Simulation summary

Crystal & Space group & Case & Method & Remark & Result \\
\hline
Ni2SnSb & R-3m & on the lattice of Au2SnSb & HSE06 & - & calculated bandgap 0.00 eV \\
Cs4Au2PAs & Amm2 & - & r²SCAN & without LO-TO splitting & highest Γ-point phonon frequency 288 1/cm \\
Na2In2OSe3 & C2 & - & HISS & - & B_0 34 GPa \\
Si2GeAl & Cm & - & PBEsol & - & ρ(300 K) 12.4 μΩ cm \\
SrCoSi & P4/nmm & - & MS-B86bl & - & N(E) within ~0.2 eV of E_F 0.539 states/eV per atom \\
K2Mg2PBi & P4mm & - & LDA & - & enthalpy of formation -0.61 eV/atom \\
MgTaAu2 & Pmmm & - & r²SCAN & - & N(E) within ~0.2 eV of E_F 0.551 states/eV per atom; average Fermi velocity 6.781 10⁵ m/s; shear modulus (VRH average) 50.66 GPa; aggregate Young's modulus Y (VRH) 135.2 GPa; Voigt-Reuss-Hill Poisson ratio ν_VRH 0.334; longitudinal sound velocity v_l (polycrystalline) 3.763 km/s \\
half-Heusler HfCoBi & - & - & r²SCAN & - & B_0 137 GPa \\
RbAlPH & P63mc & - & HSE06 & - & calculated bandgap 2.98 eV \\
TiAuAl & P-62m & - & MACE-MPA-0 (machine-learned potential) & - & enthalpy of formation -0.48 eV/atom \\
Ni2As & P4/nmm & - & PBEsol & - & softest optical mode frequency at q = 0 (negative if unstable) 73.17 1/cm \\
SrTiIr & P4/nmm & - & PBEsol & - & mean atomic volume 24.3 Å³ per atom \\